Simulation summary

Compound, System, Theory, Remark, Result
bare GaAs(110), "Cl atom (bonded to Ga of the surface) of reacted SiCl4 (split into Cl3Si (on As) and Cl (on Ga)), coverage 0.74 per nm²", PBEsol ΔSCF on r²SCAN+rVV10 geometries, "its lab check passed, but had no case like this; other products may be lower", "Cl 2p3/2 BE (vs. E_vac of the adsorbate-free surface, one-point calibration to experiment) 202.90 eV"
pristine Mo(110), "MoCl5 adsorbed on a full inhibitor layer of tris(dimethylamino)(methyl)silane (bound by SiMe(NMe2)3 → SiC5H15N2* + C2H6N*; 1.3 per nm²), 1.54 nm² of surface per supercell", transition-state theory on r²SCAN+rVV10, "not checked against measurements; the adsorbed precursor is ionized, so this holds only at about one per cell; with estimated vibrations", Arrhenius E_a for molecular desorption at 400 °C 2.21 eV; log10 of the desorption prefactor of the molecularly adsorbed species in s⁻¹ at 400 °C 16.8; base-10 logarithm of the rate constant for desorption of the intact molecule in s⁻¹ at 250 °C -4.5; base-10 logarithm of the rate constant for desorption of the intact molecule in s⁻¹ at 400 °C 0.3; base-10 logarithm of the rate constant for desorption of the intact molecule in s⁻¹ at 550 °C 3.3
gaseous AlCpI2, -, PBE0-D3(BJ), -, electric dipole moment 4.06 D; HOMO level -6.85 eV; calculated HOMO-LUMO gap 5.41 eV; zero-point energy (ZPE) 227.3 kJ/mol; S°(298 K) 422 J/(mol K)
amorphous HfO2 surface bearing 6.7 OH groups per nm², "reaction O-H* + Hf(NMe2)4 → O-Hf(NMe2)3* + HNMe2 (Hf(NMe2)4 = tetrakis(dimethylamido)hafnium) at a full inhibitor layer of aniline (bound by aniline + OH* → C6H6N* + H2O; 4.2 per nm²), 1.19 nm² of surface per supercell", ωB97M-V//r²SCAN+rVV10, "not checked against measurements; a surface atom is drawn up, over an unknown barrier; an unconfirmed saddle; one patch of a glass that a learned potential made", "transition-state energy relative to the separated reactants 1.57 eV; ΔE‡ (from the adsorbed state) 2.39 eV; TS energy on the inhibited surface relative to that on the uninhibited surface, each at its best site 3.70 eV"